First-principles data

Compound	Space group	Functional	Theoretical VBM–CBM gap [eV]
trigonal MgPb2S2Se	#156	HSE03	0.84
monoclinic CaSn3GeO9	#5	DFT-HSE06	3.58